Computed values

Formula & Space group & Theory & Remark & Result \\
\hline
CuInPdZr & P-43m, cubic & mBEEF & doubtful: it includes the strain energy of another functional's geometry & formation enthalpy -0.59 eV/atom \\
Cl6MnTi & R-3, rhombohedral & HSE06 & - & unit-cell edge length a 6.207 Å; cell length c 16.72 Å; crystallographic density Dx 2.817 g cm⁻³; mean NN distance 2.365 Å; minimum distance from Ti to its nearest neighbors 2.340 Å; first-shell Ti bond distance (max.) 2.340 Å \\
AgCrRh2 & P4/mmm, tetragonal & PBEsol & - & K0 215 GPa \\
PuS & Pm-3m & SevenNet-0 (machine-learned potential) & - & polycrystalline longitudinal elastic wave velocity vl 3.451 km s⁻¹; transverse wave speed cT in a polycrystalline solid 1.553 km s⁻¹; elastic-constant Debye temperature TD 188.2 K \\